Calculated properties

Formula, Symmetry, Case, Theory, Remark, Result
BiBr3, "R-3, rhombohedral", -, r2SCAN+D3(BJ), -, m_h* (harmonic average over directions) 5.203 mₑ; polycrystalline shear modulus in the Voigt-Reuss-Hill approximation 5.69 GPa; isotropic Young's modulus in the Voigt–Reuss–Hill (VRH) scheme 14.54 GPa; single-crystal elastic constant C11 22.56 GPa; single-crystal elastic constant C12 9.85 GPa
GaZnAgS3, "Cm, monoclinic", (001) in-plane biaxial strain of -2%, HLE17, -, m_h* (harmonic average over directions) 1.229 mₑ
AlScN2, "C2/m, monoclinic", -, r2SCAN, -, m_h* (harmonic average over directions) 0.434 mₑ
NbLaSr2O6, "C2/m, monoclinic", -, r2SCAN, -, "m_h* (harmonic average over directions) 3.195 mₑ; polycrystalline shear modulus in the Voigt-Reuss-Hill approximation 47.33 GPa; isotropic Young's modulus in the Voigt–Reuss–Hill (VRH) scheme 126.9 GPa; Poisson's ratio (Hill) 0.341; speed of sound (longitudinal, polycrystalline) 5.968 km s⁻¹"
AlAu2AsSe4, "I-4, tetragonal", -, mBJ, doubtful, m_h* (harmonic average over directions) 0.562 mₑ
SnSi5N8, "Pm, monoclinic", [010]–[001] shear strain: +6.75%, r2SCAN, -, m_h* (harmonic average over directions) 1.212 mₑ; median photon energy of the optical transitions 9.867 eV; strain-induced change in total energy 14.65 meV atom⁻¹; tangential stress 6.133 GPa
C9H3Cl2NO2S, C2/c, at 4.5 GPa, r2SCAN+D4, doubtful, m_h* (harmonic average over directions) 3.577 mₑ
C51H33Cl3O4S4, "P1, triclinic", 2 GPa, rVV10, -, m_h* (harmonic average over directions) 3.983 mₑ